Co3Ni4Pt in P4/mmm, (0 0 1) facet
functional: r²SCAN
γ_surf: 2.2 J/m2

VRu2B in P-1
functional: r²SCAN
E_f: -0.4 eV/atom

CaBi2ZrS6 in Fdd2
functional: r²SCAN
E_f: -1.2 eV/atom

YBi2SbTe6 in P21/c
functional: r2SCAN+rVV10
E_f: -0.6 eV/atom